TaSi₂ in P6₂22, one excess Cd atom, in a Si site, the original Si pushed off it
functional: r²SCAN
magnetic moment of Cd: 0 μB
relaxation volume: 26.3 Å³
shortest Cd-Si distance: 2.52 Å
shortest Cd-Ta distance: 2.72 Å